First-principles data

α-cristobalite SiO2(101) with 4.9 single silanols per nm², band of the Si-O stretch of OH bonded to Si (mixed with the bend of OH bonded to Si; motion of the slab's own bonds; the lower in wavenumber of 2 such; 2 modes per cell) at the reacting site before the step O-SiMe3* + ZrCp(NMe2)3 → O-Zr(C5H5)(NMe2)2* + SiMe3(NMe2) (earlier: SiMe3(NMe2) binds at O-H and loses NMe2 as HNMe2), 1.6 nm² cell by r2SCAN+rVV10 => mean length of the stretching bonds 1.631 Å, Cartesian force constant between the bond's two atoms (along the bond) 26.1 eV/Å², share of the named motion in the band 55 %